## Hf8N5 in P-4m2, neutral O interstitial, 26-atom cell
AM05 results
density of states within about 0.4 eV of the Fermi level: 0.440 states/eV per atom